Compound, Space group, System, Functional, Remark, Result
rhombohedral PtTe, R3̄m, "ultrathin sheet, 1-layer-thick film", DFT (LDA), doubtful: it includes the strain energy of another functional's geometry, E_form -0.21 eV/atom
rhombohedral GaInNSb, R3m, "Si-on-Ga substitution (Si_Ga), 1 of 7 replaced", DFT (r2SCAN), -, mean density of states in a window of roughly ±0.4 eV centred on EF 0.177 states/eV per atom
L11 CuPt, R3̄m, "neutral Cu-on-Pt antisite (Cu_Pt), in the copper-rich limit, using a cell of 32 atoms", SevenNet-0 (machine-learned potential), -, ΔEf -0.05 eV
orthorhombic NiPdGe(1 0 0) surface, Pmn2₁, 3.9 Å slab, DFT-PBEsol, -, surface energy σ 1.65 J m-2
orthorhombic Ti₂ZrHfO₈, C222, -, DFT (r2SCAN), doubtful: it includes the strain energy of another functional's geometry, mixing energy relative to HfTiO₄ and ZrTiO₄ in the I4̄m2 structure 0.754 meV atom⁻¹
orthorhombic MoW₃O₁₂, Pmm2, "Nb-on-W substitution (Nb_W) (site 2 of 2), 1 of 6 replaced", PET-OMAD-S (machine-learned potential), -, energy of substitution -0.21 eV
trigonal MoTiN₂(101̄0) surface, P3̄m1, 7.4 Å slab, DFT-PBE, -, workfunction 4.21 eV
LiAu2, P-3m1, "neutral Li interstitial, under +1.2% of biaxial strain in the (0001) plane ({111} on the underlying cubic axes), 27-atom cell", r2SCAN+SOC, -, mean density of states in a window of roughly ±0.4 eV centred on EF 0.237 states/eV per atom
monoclinic PtSnS₂Se₂, Pm, "I-on-Se substitution (I_Se) (next to 1 Pt and 2 Sn), 1 of 8 replaced", r2SCAN+D3(BJ), -, lattice parameter a 5.774 angstrom; unit-cell parameter b 3.709 angstrom; lattice parameter c 6.378 angstrom; mean dopant-site bond length (CN = 3) 3.000 angstrom; relative change in volume per atom 2.477 %
tetragonal MoGeSi(1 0 0) surface, I4mm, 8.2 Å slab, PET-MAD-S 1.6 (machine-learned potential), -, surface energy σ 2.39 J m-2
orthorhombic SiGeO₄, Cmmm, "Ga-on-Ge substitution (Ga_Ge), 1 of 4 replaced", PET-MAD-S 1.6 (machine-learned potential), -, energy of substitution 1.39 eV
trigonal Zn₅HgS₃Se₃, P3m1, -, MACE-MPA-0+D3(BJ) (machine-learned potential), -, VRH shear modulus G 24.80 GPa; E_VRH 66.13 GPa; c11 105.3 GPa; c12 47.29 GPa; c13 42.04 GPa; c33 121.9 GPa